First-principles data

Crystal & Space group & Case & Functional & Remark & Strain energy [meV atom⁻¹] \\
\hline
NiPt$_2$Pd$_3$Fe$_2$ & #38 & -4.5% strain along the [010] axis, no transverse cell relaxation & SOGGA & doubtful & 39.80 \\